Q: What does r2SCAN+rVV10 give for the reaction Mg(C5H5)2(g) → MgC5H5* + C5H5* (dissociative adsorption; MgC5H5 goes to the In atom and C5H5 to the P atom) at two top atoms that face each other across a trough (bare In and bare P) on clean InP(110) (1.47 nm² cell)?
A: The Mg-In distance in the product between the atoms that were meant to bond is 3.34 Å and the length of the new C-P bond in the product is 1.99 Å.